{"compound": "La5As4Sb", "space_group": "C2/m", "method": "MACE-MPA-0 (machine-learned potential)", "bulk modulus K [GPa]": 59}
{"compound": "Ga2In2ScN5", "space_group": "Cm", "system": "Al on the In site (site 2 of 2), substitution level 1/6", "method": "TASK", "computed largest energy gap near the Fermi level [eV]": 2.351, "computed E_LUMO − E_HOMO [eV]": 2.351}
{"compound": "Pd3RhCa4", "space_group": "P4/mmm", "system": "neutral Pd vacancy (site 1 of 3), pure-element reservoirs, 32-atom supercell", "method": "HSE06 hybrid DFT", "remark": "doubtful: it includes the strain energy of another functional's geometry", "formation enthalpy [eV]": 1.2}
{"compound": "Al2Cu4Y", "space_group": "I4/mmm", "method": "vdW-DF-C09", "near-Fermi-level density of states (DOS, window half-width ≈ 0.4 eV) [states/eV per atom]": 0.363}